Calculated properties

Pd₃S₂(101̄1) surface in R32, No. 155, 8.7 Å thick / PBEsol / γ_surf: 0.68 J m⁻²
Mg14YSn in Amm2, Cd substituting for Mg (site 4 of 7), 1 in 42 / HSE06 / electronic DOS in a window of about ±0.4 eV centered on the Fermi energy: 0.396 states/eV per atom
Co4Ga3Al in P4/mmm / SevenNet-0 (machine-learned potential) (remark: without LO-TO splitting) / highest Γ-point phonon frequency: 312 cm^-1
MoO₃-II in P2₁/m, No. 11, substitutional ruthenium impurity at the molybdenum site, sublattice concentration 1/8 / rVV10 / energy of substitution: 5.40 eV
ScSb in P63/mmc, (11-20) surface, 8.2 Å film / mBEEF / IP: 4.56 eV
K3CuC4N4 in R3c, neutral N-on-C antisite (3-fold site), 24-atom cell, from the pure elements / MS0 (remark: doubtful: it includes the strain energy of another functional's geometry) / energy of formation: 1.04 eV
LaO in I-43m / HSE06 (remark: doubtful: it includes the strain energy of another functional's geometry) / ΔE_f: -2.88 eV/atom
Au₃VSe₄ in P4̄3m, No. 215, substitutional antimony impurity at the selenium site, sublattice concentration 1/16 / HSE06 (remark: doubtful: it includes the strain energy of another functional's geometry) / energy of substitution: 1.14 eV
La2TaNbO8 in C2, neutral Ta interstitial, 24-atom cell, from the pure elements / MS0 (remark: doubtful: it includes the strain energy of another functional's geometry) / energy of formation: 4.66 eV
pyrite IrO₂, substitutional carbon impurity at the oxygen site, sublattice concentration 1/16 / PBEsol / electronic DOS in a window of about ±0.4 eV centered on the Fermi energy: 0.567 states/eV per atom
FeBiSbF₈ in Cm, No. 8 / BEEF-vdW (remark: doubtful: it includes the strain energy of another functional's geometry) / alloy formation enthalpy from the C2/m parent compounds FeBi₂F₈ and FeSb₂F₈: 9.937 meV atom⁻¹
Ti₃Mn₈Ga in P3m1, No. 156, substitutional scandium impurity at the titanium site (next to 1 Ga, 12 Mn and 3 Ti), sublattice concentration 1/9 / r2SCAN+rVV10 / electronic DOS in a window of about ±0.4 eV centered on the Fermi energy: 1.036 states/eV per atom
HfAs in R3m, No. 160 / SOGGA / electronic DOS in a window of about ±0.4 eV centered on the Fermi energy: 0.272 states/eV per atom
Ba4Zn2In in R-3m / r2SCAN / ΔE_f: -0.23 eV/atom
La₃InO₃ in C2/m, No. 12, neutral indium vacancy, 28 atoms per supercell / r2SCAN+D3(BJ)-ATM (remark: doubtful) / electronic DOS in a window of about ±0.4 eV centered on the Fermi energy: 0.255 states/eV per atom
VRh₃Ga₂ in P4/mmm, No. 123 / SevenNet-l3i5 (machine-learned potential) / softest optical mode frequency at q = 0 (negative if unstable): 49.90 cm^-1
Ca₈As₄BrClI₂ in P2/m, No. 10 / HSE06 / calculated band gap E_g: 2.29 eV
Ca₃LaAl₈ in R3m, No. 160, neutral aluminum vacancy (site 2 of 4), 48-atom simulation cell, with respect to the elemental phases / r2SCAN-L (remark: doubtful: it includes the strain energy of another functional's geometry) / energy of formation: 1.40 eV
Co₂PdSi₂(100) surface in P4/mbm, No. 127, 9.9 Å thick / r2SCAN+rVV10 (remark: doubtful: the cells may be in different spin or electronic states, so their differences needn't come from the stated change) / γ_surf: 2.66 J m⁻²
Pb₂SnSSe₂(112̄0) surface in P3̄m1, No. 164, 8.5 Å thick / HSE06 / calculated min. direct gap: 1.547 eV
B2 PdAl in Pm3̄m, No. 221, substitutional bismuth impurity at the palladium site, sublattice concentration 1/16 / PBEsol / electronic DOS in a window of about ±0.4 eV centered on the Fermi energy: 0.296 states/eV per atom
Hf₂TiGe₂ in P4/mbm, No. 127, neutral hafnium vacancy, 30-atom simulation cell, with respect to the elemental phases / vdW-DF3-opt1 (remark: doubtful: it includes the strain energy of another functional's geometry) / energy of formation: 3.25 eV
CaMn₄Al₈ in I4/mmm, No. 139 / PBEsol+DMFT (remark: not the ground state) / max. long-lived d moment (PM state): 1.175 Bohr magnetons / highest instantaneous on-site magnetic moment of the d electrons: 2.250 Bohr magnetons
Zr₃RhN in Cmcm, No. 63 / HSE06 (remark: doubtful: it includes the strain energy of another functional's geometry) / ΔE_f: -1.23 eV/atom
Ti₂VC in P6₃/mmc, No. 194 / HSE03 (remark: doubtful: the cell's symmetry or starting geometry may have kept it from a lower structure) / electronic DOS in a window of about ±0.4 eV centered on the Fermi energy: 0.770 states/eV per atom
Zr4PtSi in P4/mcc / WC / electronic DOS in a window of about ±0.4 eV centered on the Fermi energy: 1.026 states/eV per atom
Zn₂SeTe(110) surface in I4̄2d, No. 122, 18.6 Å thick / HSE06 / calculated min. direct gap: 2.453 eV [observed: bulk ZnSe0.5Te0.5 (alloy, F-43m): band gap = 2.3 eV]
Ba₂CoB₂O₆(100) surface in C2/m, No. 12, 8.3 Å thick / r2SCAN (remark: not the ground state) / calculated band gap E_g: 1.75 eV
AuGa in Pnma, No. 62 / r2SCAN+SOC (remark: doubtful: it includes the strain energy of another functional's geometry) / ΔE_f: -0.24 eV/atom
Cs2PbCl6 in P-3 / GW (G0W0 from r2SCAN) / calculated widest gap in the density of states around E_F: 3.865 eV / calculated energy of the lowest unoccupied state relative to the highest occupied state: 3.230 eV
Sr₂TcO₄ in I4/mmm, No. 139 / r2SCAN+rVV10 (remark: doubtful: it includes the strain energy of another functional's geometry) / ΔE_f: -2.62 eV/atom
CaMg₅P₄(112̄0) surface in P3̄m1, No. 164, 4.2 Å thick / HSE06 / calculated min. direct gap: 2.070 eV